[ωB97X-D3(BJ)] transition state for gas-phase ligand exchange between PtCl2(CO)2 and Ga(CH3)3 to give Pt(CH3)Cl(CO)2 and Ga(CH3)2Cl, singlet PES: distance between the Ga and Cl atoms of the bond being made = 2.41 angstrom, Mayer bond order between the bond-forming Ga and Cl atoms = 0.41
[BEEF-vdW on rev-vdW-DF2 geometries] clean NiAl(110) surface, ordered monolayer of the thiol C11H22S (R-SH → RS* + ½ H2, R = undec-10-enyl) (remark: this kind of calculation missed its lab check): energetically most favourable coverage on a per-molecule basis, of 3.46 and 4.33 = 3.46 molecules/nm²
[r2SCAN+rVV10 on r2SCAN geometries] m-HfO2(001), bare and reconstructed, then with O replaced by 2 Br at 2.8 per nm², recoil ejection of HfBr from the surface, HfBr kicked collectively along the outward normal, 3 Hf–O + 1 Hf–Br bonds to the surface, Hf depth 2.47 Å below the top atom, cell area 1.06 nm², 0 K (remark: not checked against measurements): frozen-fragment dissociation energy for loss of neutral HfBr = 18.14 eV
[r2SCAN+rVV10] α-cristobalite SiO2(101) with 4.9 single silanols per nm², band of the Si-O stretch of OH bonded to Si (mixed with the bend of OH bonded to Si; motion of the slab's own bonds; the higher in wavenumber of 2 such; 2 modes per cell) at the reacting site after the step O-H* + Hf(MeCp)2Me(OMe) → O-Hf(MeCp)2Me* + MeOH, 1.6 nm² cell (remark: the product may have lower forms): avg. bond length (stretching bonds) = 1.622 angstrom, k_∥ (Cartesian, interatomic, along the bond) = 27.4 eV/Å², weight of the assigned motion in the band = 51 %